First-principles data

Task: estimate the r2SCAN+SOC result for neutral V(Sr) in orthorhombic CaGaSiSr [Amm2, No. 38] (28-atom cell).
Answer: average DOS within approximately ±0.4 eV of the Fermi level 0.415 states/eV per atom